DFT results

r²SCAN+rVV10 predicts that bis(cyclopentadienyl)dimethylhafnium adsorbed on a full inhibitor layer of aniline (bound by aniline → C6H6N* + ½ H2; 5.4 per nm²), less one molecule per cell, on clean Cu(111) surface (slab cell with a surface area of 1.48 nm²) has a min. d(H···H) between adsorbate and inhibitor of 2.23 Å, a height of the precursor Hf atom above the topmost heavy atom of the undisturbed layer of 3.8 Å and a sum of the Bader net atomic charges over the adsorbed molecule of -0.01 e. r²SCAN+rVV10 predicts that tricarbonyl(trimethylenemethane)ruthenium adsorbed on a full inhibitor layer of butanethiol (bound by BuSH + OH* → C4H9S* + H2O; 5.7 per nm²), less one molecule per cell, on wurtzite CoO(0001) with 5.7 bridging OH per nm² (a model of cobalt's native oxide) (1.40 nm² cell) has a min. d(H···H) between adsorbate and inhibitor of 2.25 Å, a height of the precursor Ru atom above the topmost heavy atom of the undisturbed layer of 2.2 Å and a sum of the Bader net atomic charges over the adsorbed molecule of -0.01 e. r²SCAN+rVV10 gives triisobutylaluminium adsorbed on a full inhibitor layer of butanethiol (bound by BuSH → C4H9S* + ½ H2; 6.1 per nm²), less one molecule per cell, on bare W(110) (1.48 nm² cell) (remark: the reference layer relaxed to a lower form) a min. d(H···H) between adsorbate and inhibitor of 2.19 Å, a height of the precursor Al atom above the topmost heavy atom of the undisturbed layer of 3.1 Å and a sum of the Bader net atomic charges over the adsorbed molecule of 0.01 e. r²SCAN+rVV10 gives tetrakis(dimethylamido)hafnium adsorbed on a full inhibitor layer of isopropanol (bound by iPrOH + OH* → C3H7O* + H2O; 5.0 per nm²) on amorphous HfO2 with 6.7 OH per nm² (1.19 nm² cell) (remark: one patch of a glass that a learned potential made) a min. d(H···H) between adsorbate and inhibitor of 2.12 Å, a height of the precursor Hf atom above the topmost heavy atom of the undisturbed layer of 1.8 Å and a sum of the Bader net atomic charges over the adsorbed molecule of 0.01 e.